Computed values

Within r2SCAN+rVV10, the band of the bend of OH bonded to Si (mixed with the Si-O stretch of OH bonded to Si; motion of the slab's own bonds; the 2nd highest in wavenumber of 3 such; one mode per cell) at the reacting site before the step Hf-O-H* + HfCl4 → Hf-O-HfCl3* + HCl (earlier: HfCl4 binds at O-H and loses Cl as HCl, then H2O replaces the grafted group's Cl with OH, releasing HCl (three times)) on α-cristobalite SiO2(101) with 4.9 single silanols per nm² (1.6 nm² cell) (remark: such values missed their lab check in r2SCAN+rVV10) is found to have a wave number (harmonic) of 987 cm⁻¹. The Al-N pair ($\mathrm{Al_{Ga}}$–$\mathrm{N_{i}}$) in hexagonal GaN (charge +2, C1 symmetry, local vibrational mode: the 8th highest of 8, in a phonon gap) was studied in r2SCAN meta-GGA (remark: its lab check passed, but had no case like this), where its wave number within the harmonic approximation equals 381 cm⁻¹. Within r2SCAN+rVV10, the band of the C-C stretch of CH bonded to two C and Ru (mixed with the bend of CH bonded to two C and Ru; the 5th highest in wavenumber of 5 such; one mode per cell) at the reacting site after the step RuCp2 → Ru(C5H5)* + C5H5* on clean (0001) surface of ruthenium (1.0 nm² cell) (remark: such values missed their lab check in r2SCAN+rVV10; the product may have lower forms) is found to have a wave number (harmonic) of 933 cm⁻¹ and a harmonic band position after H → D exchange of 728 cm⁻¹. The band of the wag of NH2 bonded to Al and Hf (mixed with the bend of NH bonded to three Al; one mode per cell) at the reacting site after the step N-H* + N-Hf(NH2)3* → (N)2Hf(NH2)2* + NH3 (earlier: HfCl4 binds at N-H and loses Cl as HCl, then NH3 replaces the grafted group's Cl with NH2, releasing HCl (three times)) on NH$_{2}$/H-terminated AlN(10-10) (one NH$_{2}$ on each surface Al, one H on each surface N) (0.9 nm² cell) was studied in rev-vdW-DF2 (remark: the product may have lower forms), where its wave number (harmonic) equals 887 cm⁻¹. Within rev-vdW-DF2, the band of the In-O stretch of O bonded to Ga, In and Sn (mixed with the Sn-O stretch of O bonded to Ga, In and Sn; one mode per cell) at the reacting site before the step O-SnMe3* + H2O → O-SnMe2(OH)* + CH4 (earlier: SnMe4 binds at O-H and loses Me as CH4) on amorphous InGaZnO$_{4}$ with 6.9 OH/nm² (1.2 nm² cell) (remark: such values missed their lab check in r2SCAN+rVV10; one small patch, and a learned potential made the glass) is found to have a wave number (harmonic) of 510 cm⁻¹. Within r2SCAN meta-GGA, Ga on Zn's site next to Na on Zn's site in wurtzite ZnO in P63mc (charge 0, C1 symmetry, local vibrational mode: the highest of 3 found about its light atoms, mostly of atoms other than the defect's Na) (remark: its lab check passed, but had no case like this; the defect has a further local mode, which wasn't calculated) is found to have a wave number within the harmonic approximation of 672 cm⁻¹ and a harmonic wavenumber after ¹⁶O → ¹⁸O isotopic substitution of one oxygen atom 2.21 Å from the defect's sodium of 643 cm⁻¹. The band of the Ge-H stretch of GeH bonded to three Ge (2 modes per cell) beside the reacting site before the step Si2H6(g) → Si2H5* + H* (at two bonded surface atoms (bare Ge and bare Ge)) on H-terminated Ge(110) (apart from the reaction site) (1.4 nm² cell) was studied in r2SCAN+rVV10, where its intensity-weighted ⟨ν̃_harm⟩ equals 2032 cm⁻¹, its anharmonic vibrational frequency in the Morse approximation equals 1951 cm⁻¹ and its harmonic band position after H → D exchange equals 1447 cm⁻¹. The band of the antisymmetric N-C stretch of CH3 bonded to N (mixed with the rock of CH3 bonded to N; the lower in wavenumber of 2 such; one mode per cell) at the reacting site after the step SiMe3(NMe2) → SiMe3* + NMe2* on clean (111) surface of copper (0.9 nm² cell) was studied in rev-vdW-DF2 (remark: such values missed their lab check in r2SCAN+rVV10; the product may have lower forms), where its wave number (harmonic) equals 1007 cm⁻¹. The band of the Si-Si stretch of SiH3 bonded to Si (mixed with the Ge-Si stretch of SiH2 bonded to Ge and Si; one mode per cell) at the reacting site after the step Si2H6(g) → Si2H5* + H* (at two bonded surface atoms (bare Si and bare Ge)) on otherwise H-covered Si(110) (1.3 nm² cell) was studied in r2SCAN+rVV10 (remark: the product may have lower forms), where its wave number (harmonic) equals 451 cm⁻¹. The band of the bend of OH bonded to three Al (the higher in wavenumber of 2 such; one mode per cell) at the reacting site after the step O-SiMe3* + Al2Me6 → O-Al2Me5* + SiMe4 (earlier: SiMe3(NMe2) binds at O-H and loses NMe2 as HNMe2) on OH-terminated α-Al$_{2}$O$_{3}$(0001) with 15.3 bridging OH nm⁻² (1.4 nm² cell) was studied in r2SCAN+rVV10 (remark: such values missed their lab check in r2SCAN+rVV10; the product may have lower forms), where its wave number (harmonic) equals 1276 cm⁻¹ and its harmonic band position after H → D exchange equals 936 cm⁻¹. The Ca-N pair ($\mathrm{Ca_{Y}}$–$\mathrm{N_{O}}$) in bixbyite Y$_{2}$O$_{3}$ (charge +1, C1 symmetry, local vibrational mode: the only one, mainly a stretch of O-N) was studied in HSE06 at r2SCAN's lattice (remark: its lab check passed, but had no case like this), where its wave number within the harmonic approximation equals 1065 cm⁻¹. Within RPBE at r2SCAN's lattice, the C-Li pair ($\mathrm{C_{O}}$–$\mathrm{Li_{Ga}}$) in beta-Ga$_{2}$O$_{3}$ (charge +2, at a 6-fold site of Ga, 3-fold site of O and a 4-fold site of O, C1 symmetry, local vibrational mode: the 3rd highest of 3) (remark: its lab check passed, but had no case like this; the structure may be metastable in r2SCAN; may lie within the host's longitudinal optical band) is found to have a wave number within the harmonic approximation of 796 cm⁻¹. The band of the symmetric N-H stretch of weakly hydrogen-bonded NH2 bonded to Si (4 modes per cell) at the reacting site before the step N-H* + HfCl4 → N-HfCl3* + HCl on β-Si$_{3}$N$_{4}$(0001) with NH$_{2}$ and NH coverages of 6.0 and 6.0 nm⁻² (1.5 nm² cell) was studied in rev-vdW-DF2 (remark: such values missed their lab check in r2SCAN+rVV10), where its intensity-weighted ⟨ν̃_harm⟩ equals 3392 cm⁻¹. Within RPBE, the Cl-H pair ($\mathrm{Cl_{S}}$–$\mathrm{H_{i}}$) in tungstenite (WS$_{2}$) in P6$_{3}$/mmc, no. 194 (2H polytype, at the measured lattice, charge 0, Cs symmetry, local vibrational mode: the 3rd highest of 6, a bend or wag of H across its bonds to W and Cl) is found to have a wave number within the harmonic approximation of 589 cm⁻¹. Within r2SCAN meta-GGA, O in an interstitial position ($\mathrm{O_{i}}$) in zinc-blende InP in F-43m, no. 216 (charge 0, C1 but nearly Cs symmetry, local vibrational mode: the 2nd highest of 5 found about its light atoms) (remark: the defect has a further local mode, which wasn't calculated) is found to have a wave number within the harmonic approximation of 399 cm⁻¹, a harmonic vibrational frequency (64-site supercell, single k-point) of 402 cm⁻¹ and a harmonic wavenumber after ¹⁶O → ¹⁸O isotopic substitution of the defect's oxygen of 389 cm⁻¹. Within r2SCAN+rVV10, the band of the Hf-Cl stretch of Cl bonded to Hf (one mode per cell) at the reacting site after the step O-H* + (O)2HfCl2* → (O)3HfCl* + HCl (earlier: HfCl4 binds at O-H and loses Cl as HCl, then the grafted group loses Cl as HCl to another O-H; one surface proton had also moved) on OH-terminated monoclinic HfO$_{2}$(001) (7.6 bridging OH nm⁻²) (1.1 nm² cell) (remark: such values missed their lab check in r2SCAN+rVV10; the product may have lower forms) is found to have a wave number (harmonic) of 373 cm⁻¹ and a harmonic band position after H → D exchange of 370 cm⁻¹. Within rev-vdW-DF2, the band of the symmetric Ni-Mo stretch of Mo bonded to Cl, three Ni and two O (mixed with the motion of the slab's own bonds; one mode per cell) at the reacting site after the step MoO2Cl2 → MoO2Cl* + Cl* on bare Ni(111) (0.8 nm² cell) (remark: such values missed their lab check in r2SCAN+rVV10; the product may have lower forms) is found to have a wave number (harmonic) of 297 cm⁻¹. The band of the antisymmetric Ti-O stretch of O bonded to Mo and three Ti (one mode per cell) at the reacting site after the step O-H* + MoO2Cl2 → O-MoO2Cl* + HCl on TiN(111):O (full layer at next-N sites) with H on 1 in 3 O (0.9 nm² cell) was studied in rev-vdW-DF2 (remark: such values missed their lab check in r2SCAN+rVV10; an idealized termination; the product may have lower forms), where its wave number (harmonic) equals 388 cm⁻¹. Mo on In's site next to Si on In's site in bixbyite In2O3 in Ia-3 (charge +2, C1 symmetry, local vibrational mode: the highest of 4 found about its light atoms, mainly a stretch of O-Si) was studied in r2SCAN meta-GGA (remark: its lab check passed, but had no case like this), where its wave number within the harmonic approximation equals 788 cm⁻¹, its harmonic wavenumber for ²⁸Si → ³⁰Si isotopic substitution at the Si atom of the defect equals 780 cm⁻¹ and its harmonic wavenumber after ¹⁶O → ¹⁸O isotopic substitution of one oxygen atom 1.68 Å from the defect's silicon equals 764 cm⁻¹. The Mg-N pair ($\mathrm{Mg_{Hf}}$–$\mathrm{N_{O}}$) in ordered Hf$_{0.5}$Zr$_{0.5}$O$_{2}$ in Pc, no. 7 (polar orthorhombic phase, Hf and Zr in alternate (001) planes, charge +3, at a 3-fold site of O, C1 symmetry, local vibrational mode: the highest of 3) was studied in RPBE at r2SCAN's lattice (remark: its lab check passed, but had no case like this), where its wave number within the harmonic approximation equals 1241 cm⁻¹. Within r2SCAN+rVV10, the band of the Mo-F stretch of F bonded to Mo and W (4 modes per cell) at the reacting site after the step WF6 → WF5* + F* on clean (110) surface of molybdenum (1.1 nm² cell) (remark: such values missed their lab check in r2SCAN+rVV10; the product may have lower forms) is found to have an intensity-weighted ⟨ν̃_harm⟩ of 357 cm⁻¹. Within HSE06 at r2SCAN's lattice, the As-H pair ($\mathrm{As_{Ga}}$–$\mathrm{H_{i}}$) in cubic GaAs (charge -1, C3v symmetry, local vibrational mode: the 2nd highest of 2, a bend or wag of H across its bond to As, 2-fold degenerate) is found to have a harmonic vibrational frequency (64-site supercell, single k-point) of 772 cm⁻¹. Within rev-vdW-DF2, the band of the antisymmetric Si-F stretch of F bonded to Si (the lower in wavenumber of 2 such; one mode per cell) at the reacting site before the step F* + SiF3* → SiF4 (earlier: SiF4 dissociates at its bond to F) on clean (111) surface of iridium (1.0 nm² cell) (remark: such values missed their lab check in r2SCAN+rVV10) is found to have a wave number (harmonic) of 854 cm⁻¹. Within DFT (PBEsol), the band of the Zr-O stretch of O bonded to Mo and Zr (mixed with the antisymmetric Zr-O stretch of O bonded to Mo and three Zr; Mo-O stretch of O bonded to Mo and three Zr; one mode per cell) at the reacting site after the step O-H* + MoO2Cl2 → O-MoO2Cl* + HCl on OH-terminated monoclinic ZrO$_{2}$(-111) (4.5 bridging OH nm⁻²) (1.3 nm² cell) (remark: such values missed their lab check in r2SCAN+rVV10; the product may have lower forms; less sure, as it couples to atoms that were held) is found to have a wave number (harmonic) of 484 cm⁻¹. C on Si's site next to O on C's site in 3C-SiC in F-43m (3C polytype, charge +1, C3v symmetry, local vibrational mode: the highest of 2, mostly of atoms other than the defect's C and O, in a phonon gap) was studied in PBEsol at r2SCAN's lattice (remark: its lab check passed, but had no case like this), where its wave number within the harmonic approximation equals 713 cm⁻¹. The band of the bend of SiH bonded to two Ge and Si (the higher in wavenumber of 2 such; one mode per cell) at the reacting site before the step Cl* + H* → HCl(g) (at neighbouring atoms of two dimers in one row (Si-Cl and Si-H)) on otherwise clean Si0.25Ge0.75(001)-2×1 (2.5 nm² cell) was studied in DFT (PBEsol), where its wave number (harmonic) equals 576 cm⁻¹.